Computed values

[derived from HSE06, and from the study of a defect (r2SCAN, against HSE06's band edges)] Lu2 S3 (Ia-3), Fe substituting for Lu (FeLu): distance of Fe's acceptor level from the nearer band edge = 1.59 eV